DFT results

Q: What does DFT-r2SCAN give for rhombohedral ZnSbO3 (R3)?
A: The volume is 11.9 Å³/atom.

Task: estimate the r2SCAN+rVV10 result for SrPd2Bi2 (P21/m).
Answer: volume 25.2 Å³/atom